- Ge1 Mo1 Ti1 (Pnma, orthorhombic): PBEsol density of states within about 0.4 eV of the Fermi level 0.548 states/eV per atom
- Al12 Rh1 Ru1 (Amm2, orthorhombic), neutral rhodium self-interstitial, 28-atom cell: PBEsol density of states within about 0.4 eV of the Fermi level 0.336 states/eV per atom